Calculated properties

When La on the Zr site (La_{Zr}) in monoclinic ZrO2 (P21/c) (charge 0, spin 1/2, about C1 symmetry, nucleus: Zr with 7 O at 2.03 to 2.47 Å, 2.05 Å from the atom with the most spin) is calculated with PBEsol on HSE06 geometries (remark: a lower, rearranged state exists; the isotropic part is numerically unsure by about 3 MHz; the isotropic part lacks core polarization), the ⁹¹Zr Fermi contact term A_iso is 9.11 MHz. We ran optB88-vdW//rev-vdW-DF2 on the bond-breaking step that turns adsorbed CH3N(C)CH2CH into adsorbed CH3N(C)CH2C plus hydrogen adatom on Al/Co-terminated CoAl(110) (remark: not checked against measurements; the program warned about an electronic state) and found that its energy change of the surface reaction, each species adsorbed on its own is -0.65 eV. When Si_Ir in the first atomic plane of stepped Ir(211) is calculated with RPBE on rescaled rev-vdW-DF2 geometries (remark: the same calculation in rev-vdW-DF2 missed its lab check on pure metals), the formation energy of substitutional Si on the Ir site (referenced to the elemental solids) is -1.77 eV and the impurity segregation energy, E(this site) − E(same site type 4.6 Å deep) is -1.53 eV. When an isolated pair of neutral Sc and W atoms (lowest electronic state found, the interaction energy over the bare nuclei's repulsion) is calculated with scalar-relativistic r²SCAN (remark: not checked against measurements), the screening function χ at an internuclear separation of 0.7 Å is 0.0198, the screening function χ at an internuclear separation of 0.8 Å is 0.0132 and the screening function χ at an internuclear separation of 0.9 Å is 0.00881. We ran LAK on r²SCAN geometries on an O vacancy holding one H (charge 0; as H on metal; the missing O was bonded to 1 In and 2 Ga; nearest metals In at 1.8 Å, Ga at 1.9 Å, Ga at 2.4 Å, Zn at 2.8 Å and In at 3.0 Å) in amorphous In-Ga-Zn-O (In:Ga:Zn = 2:3:1) (remark: not checked against measurements; a learned potential made the glass; this form is never the stable one in HSE06) and found that its standard deviation of the complete electron paramagnetic resonance line shape from hyperfine coupling to indium, gallium and hydrogen nuclei is 118.9 mT, its standard deviation of the full EPR spectrum due to In, Ga and H hyperfine splittings excluding the largest-contributing nucleus is 70.5 mT and its normalized participation ratio of the spin density (~170-atom cell) is 0.050. We ran ωB97M-V//ωB97X-D3(BJ) on the gas-phase reaction HfCpCl3 + cyclo[OSiH2OSiH2OSiH2] → Hf(OSiH2OSiH2OSiH2(cyclo[CHCHCHCHCH]))Cl3 (second reactant: a molecular model of a siloxane ring of three Si; surface modeled: silica) (remark: not checked against measurements; the new group bends back onto the metal, which a surface may not allow) and found that its enthalpy of reaction at 298 K is 51.1 kJ mol⁻¹, its Gibbs free energy change for the reaction at 100 °C and 1 bar is 116.6 kJ mol⁻¹, its Gibbs free energy change for the reaction at 200 °C and 1 bar is 134.9 kJ mol⁻¹, its Gibbs free energy change for the reaction at 300 °C and 1 bar is 153.0 kJ mol⁻¹ and its Gibbs free energy change for the reaction at 400 °C and 1 bar is 171.0 kJ mol⁻¹. We ran ωB97M-V/SMD//B3LYP-D4 on the aqueous SiF3-CH2CH2SiH3 + H2O reaction (Si–C cleavage, cluster model of SiC or SiCO) (pure water, 3 explicit water molecules added, via the associative pathway) (remark: this method missed its lab check; the change with temperature is unreliable) and found that its ΔG‡ at 80 °C (maximum rise in G from the reactants or any prior minimum) is 158.0 kJ mol⁻¹, its log10 of the pseudo-first-order Eyring rate constant per bond in s⁻¹ at 80 °C in pure water is -10.5, its ΔG‡ at 160 °C (maximum rise in G from the reactants or any prior minimum) is 172.2 kJ mol⁻¹ and its log10 of the pseudo-first-order Eyring rate constant per bond in s⁻¹ at 160 °C in pure water is -7.8. When wurtzite GaN doped with 4.17% B on the cation sites ((0001) thin film under 0% biaxial strain, one quasirandom Ga46B2N48 supercell) is calculated with DFT (PBEsol) (remark: not checked against measurements), the k_t^2 is 1.3 %.